Within r²SCAN with HSE06 band edges, the Cl_O defect in BaZn₂(PO₄)₂ (P2₁/c, #14) (site 4e at 0.44 0.65 0.62, in the growth that favours it most) is found to have a formation energy (charge +1, Fermi level at VBM) of -1.62 eV, a formation energy (charge 0, Fermi level at VBM) of 2.97 eV and a formation energy (charge -1, Fermi level at VBM) of 5.99 eV.
Within r²SCAN with HSE06 band edges, the v_Ca defect in NaCaSiO₃(OH) (P2₁, #4) (in the growth that favours it most) is found to have a formation energy (charge +1, Fermi level at VBM) of 3.15 eV, a formation energy (charge -1, Fermi level at VBM) of 5.20 eV and a formation energy (charge -2, Fermi level at VBM) of 7.92 eV.